Computed values

## single Ca atom on freestanding pristine monolayer 1T-ZrS2, at the transition state for passing through
r2SCAN+rVV10 results
ΔE_def(sheet): 4.56 eV